Simulation summary

CaZnSiTe<sub>4</sub> (#82) by DFT (r2SCAN) -> hole mass (harmonic mean over directions) 0.836 m_e, highest zone-centre vibration of the computed cell 367.8 cm⁻¹
MgSiO<sub>3</sub> (#12) by vdW-DF3-opt1 -> hole mass (harmonic mean over directions) 2.577 m_e
RbScGeBr3Cl3 (P1) by DFT (PBEsol) (remark: doubtful) -> hole mass (harmonic mean over directions) 3.963 m_e
NiSnSeS2 (C2/m) by rVV10 -> hole mass (harmonic mean over directions) 1.194 m_e, shear modulus (Hill average) 10.40 GPa, Young's modulus (Hill average) 27.94 GPa, Poisson's ratio (Hill average) 0.344
LaLuS<sub>2</sub>F<sub>2</sub> (#12) by DFT (r2SCAN) -> hole mass (harmonic mean over directions) 0.589 m_e, highest zone-centre vibration of the computed cell 389.4 cm⁻¹
Ga4AlAs5 (R3m) by DFT (PBEsol) -> hole mass (harmonic mean over directions) 0.094 m_e, shear modulus (Hill average) 42.43 GPa, Young's modulus (Hill average) 105.8 GPa, Poisson's ratio (Hill average) 0.247, Vickers hardness (empirical estimate) 6.407 GPa
Cd3Zn2Se2S2Te (Imm2) by optB88-vdW (remark: doubtful: the gap is so narrow that the bands may be inverted) -> hole mass (harmonic mean over directions) 0.190 m_e
CdTlP3O6 (R3) by DFT (PBEsol) (remark: doubtful) -> hole mass (harmonic mean over directions) 1.538 m_e
NaGaS<sub>2</sub> (#122) by DFT (r2SCAN) -> hole mass (harmonic mean over directions) 0.682 m_e
Pb4SSeTe2 (P3m1) by DFT (PBEsol) -> hole mass (harmonic mean over directions) 0.304 m_e, elastic constant C11 45.50 GPa, elastic constant C12 50.08 GPa, elastic constant C13 9.66 GPa, elastic constant C33 96.85 GPa
Mg<sub>4</sub>P<sub>2</sub>O (#139) by DFT (PBEsol) (remark: doubtful) -> hole mass (harmonic mean over directions) 0.539 m_e
Cs4TeHI (I4mm) by DFT (PBEsol) (remark: doubtful) -> hole mass (harmonic mean over directions) 2.028 m_e
Mg<sub>2</sub>LaTaO<sub>6</sub> (#148) by DFT (r2SCAN) (remark: doubtful) -> hole mass (harmonic mean over directions) 2.703 m_e
BaBiAsB<sub>2</sub>O<sub>7</sub> (#146) by DFT (PBEsol) -> hole mass (harmonic mean over directions) 1.609 m_e, shear modulus (Hill average) 25.26 GPa, Young's modulus (Hill average) 68.79 GPa, highest zone-centre vibration of the computed cell 1084 cm⁻¹, Poisson's ratio (Hill average) 0.362, longitudinal speed of sound in a polycrystal 4.513 km/s
BaAgAuSe2 (Cmme) by DFT (PBEsol) -> hole mass (harmonic mean over directions) 0.256 m_e, shear modulus (Hill average) 15.82 GPa, Young's modulus (Hill average) 43.31 GPa, Poisson's ratio (Hill average) 0.369, longitudinal speed of sound in a polycrystal 3.050 km/s
KYSeS (#12) by DFT (PBEsol) (remark: doubtful: it relaxed to a cell whose proportions differ from the given one's by over 8%) -> hole mass (harmonic mean over directions) 0.469 m_e, shear modulus (Hill average) 23.68 GPa, Young's modulus (Hill average) 59.61 GPa, highest zone-centre vibration of the computed cell 252.8 cm⁻¹, energy of mixing from KYS2 and KYSe2 in the P-3m1 structure 6.183 meV/atom, Poisson's ratio (Hill average) 0.258
CdZn<sub>4</sub>Se<sub>3</sub>Te<sub>2</sub> (#160) by r2SCAN+rVV10 -> hole mass (harmonic mean over directions) 0.293 m_e
Cu<sub>2</sub>B<sub>2</sub>STe<sub>3</sub> (#5) by WC -> hole mass (harmonic mean over directions) 0.217 m_e
Cs<sub>2</sub>PbSe<sub>2</sub>O<sub>8</sub> (#166) by DFT (r2SCAN) -> hole mass (harmonic mean over directions) 2.724 m_e
SrZrP<sub>2</sub>O<sub>8</sub> (#164) by DFT (r2SCAN) -> hole mass (harmonic mean over directions) 2.250 m_e
In<sub>2</sub>SnTeO<sub>8</sub> (#65) by rev-vdW-DF2 -> hole mass (harmonic mean over directions) 1.551 m_e
Ti<sub>2</sub>HgCl<sub>4</sub> (#12) by r2SCAN+D3(BJ) (remark: doubtful) -> hole mass (harmonic mean over directions) 1.458 m_e
Cu<sub>2</sub>CdZrS<sub>2</sub>Se<sub>2</sub> (#42) by DFT (PBEsol) (remark: doubtful) -> hole mass (harmonic mean over directions) 0.972 m_e
CsHgBiF<sub>6</sub> (#149) by DFT (r2SCAN) (remark: doubtful) -> hole mass (harmonic mean over directions) 5.309 m_e
Ca<sub>3</sub>AlGaAs<sub>4</sub> (#5) by DFT (r2SCAN) -> hole mass (harmonic mean over directions) 0.268 m_e, highest zone-centre vibration of the computed cell 345.1 cm⁻¹, energy of mixing from Ca3Al2As4 and Ca3Ga2As4 in the C2/c structure 0.412 meV/atom
CsKNaP (#164) by DFT (r2SCAN) (remark: doubtful) -> hole mass (harmonic mean over directions) 1.281 m_e
LiLaTe<sub>2</sub> (#164) by PBEsol+D3(BJ)+SOC -> hole mass (harmonic mean over directions) 0.411 m_e
InPbCrF<sub>6</sub> (#143) by DFT (LDA) (remark: doubtful) -> hole mass (harmonic mean over directions) 4.638 m_e
VSn3O8 (Immm) by DFT (PBEsol) (remark: doubtful) -> hole mass (harmonic mean over directions) 2.057 m_e
Rb<sub>2</sub>LiAgThO<sub>4</sub> (#8) by DFT (LDA) -> hole mass (harmonic mean over directions) 2.529 m_e
Cu<sub>2</sub>MgGeSe<sub>4</sub> (#121) by DFT (r2SCAN) -> hole mass (harmonic mean over directions) 0.256 m_e
Na<sub>2</sub>RaSnSe<sub>4</sub> (#121) by DFT (PBEsol) (remark: doubtful) -> hole mass (harmonic mean over directions) 1.030 m_e